Calculated properties

At the DFT-r2SCAN level, trigonal Co2OsAl3 (P-3m1) shows a net transport spin polarization along the majority-spin direction of 0.00 %, a lowest plasma frequency ω_p along any direction of 3.20 eV, a maximum plasma frequency over all directions of 4.73 eV, a ρλ of 18.2 10⁻¹⁶ Ω m², a best-axis ρλ product of 15.0 10⁻¹⁶ Ω m² and a highest ρλ among the transport axes of 31.5 10⁻¹⁶ Ω m².
At the DFT-r2SCAN level, orthorhombic WCoSi (Ama2) shows a net transport spin polarization along the majority-spin direction of 0.00 %, a lowest plasma frequency ω_p along any direction of 1.50 eV, a maximum plasma frequency over all directions of 2.57 eV, a ρλ of 36.6 10⁻¹⁶ Ω m², a best-axis ρλ product of 23.8 10⁻¹⁶ Ω m² and a highest ρλ among the transport axes of 58.3 10⁻¹⁶ Ω m².
At the DFT-r2SCAN level, MnFe5Al6 (Cmmm) shows a net transport spin polarization along the majority-spin direction of -4 %, a lowest plasma frequency ω_p along any direction of 2.64 eV, a maximum plasma frequency over all directions of 3.01 eV, a ρλ of 21.8 10⁻¹⁶ Ω m², a best-axis ρλ product of 19.4 10⁻¹⁶ Ω m² and a highest ρλ among the transport axes of 24.4 10⁻¹⁶ Ω m².
At the DFT-r2SCAN level, hexagonal LaNi2Ru3 (P6/mmm) shows a net transport spin polarization along the majority-spin direction of -11 %, a lowest plasma frequency ω_p along any direction of 4.19 eV, a maximum plasma frequency over all directions of 5.21 eV, a ρλ of 8.5 10⁻¹⁶ Ω m², a best-axis ρλ product of 8.2 10⁻¹⁶ Ω m² and a highest ρλ among the transport axes of 9.4 10⁻¹⁶ Ω m².